DFT results

crystal & symmetry & case & theory & result \\
\hline
TaW4Cr4 intermetallic & I4/mmm & (001) in-plane biaxial strain of -2% & DFT-HSE06 & theoretical band gap 0.00 eV \\
tantalum tin sulfide (TaSn2S6) & R-3 & +1.5% shear deformation between [11-20] and [0001] & r2SCAN+rVV10 & theoretical band gap 0.00 eV \\
Fe4STe3 & P4mm & (001) in-plane biaxial strain of +4.5% & DFT-HSE06 & theoretical band gap 0.00 eV \\
Cu3CoC6N6 & P-31m & - & DFT-r2SCAN & D_calc 2.651 g cm⁻³; mean NN distance 1.327 angstrom \\